Crystal & Functional & Remark & Result \\
\hline
crystalline Ir$_3$Zn deposited on a-Al$_2$O$_3$, with 7 interfacial O atoms per nm² & r2SCAN & a learned potential made the glass; this method failed its lab check & effective workfunction Φ$_{eff}$ 6.083 eV \\
CdS (110) [F$\bar{4}$3m] on an InGaP$_2$ (100) [P$\bar{4}$m2] [zincblende (110)] substrate, coincidence cell 3 & r2SCAN+rVV10 & - & work of separation 0.70 J/m²; shortest interatomic distance across the interface 2.14 Å; interface dipole 0.10 eV \\
Ga$_2$AsP (001)–LaPd$_3$ interface & r2SCAN & - & interfacial energy 0.10 J/m² \\
interface between Cd (0001) and YOF (0001) (rhombohedral oxyfluoride structure) & r2SCAN+rVV10 with HSE06 band edges & - & barrier height Φ$_{Bn}$ 2.62 eV \\